Computed values

Ho5In3 (I4/mcm)
functional: DFT-r2SCAN
Ho 5d projected DOS at the Fermi level (states/eV per Ho atom): 0.83
In 5s projected DOS at the Fermi level (states/eV per In atom): 0.023
In 5p projected DOS at the Fermi level (states/eV per In atom): 0.28

yttrium scandium gold carbide Y2Sc4Au3C3 (C2/c, no. 15)
functional: DFT-r2SCAN
yttrium site moment: 0.04 μB

Ag7SeS3 (Cm, no. 8)
functional: DFT-r2SCAN
minimum Ag–S interatomic distance: 2.49 Å
minimum Ag–Se interatomic distance: 2.60 Å

TlNi(CO3)2 (R-3, no. 148)
functional: r2SCAN+U
conduction-band effective mass parallel to the ab plane: 2.1 m0
electron effective mass m_e* along the c direction: 7.8 m0